Computed values

compound	space group	method	mean lattice thermal conductivity at 300 K [W/(m K)]	lattice thermal conductivity across the c axis at 300 K [W/(m K)]	lattice thermal conductivity along the c axis at 300 K [W/(m K)]	mean lattice thermal conductivity at 300 K with a single isotope of each element [W/(m K)]
rhombohedral GeNaP	R3m	r²SCAN	7.977	10.68	2.566	8.675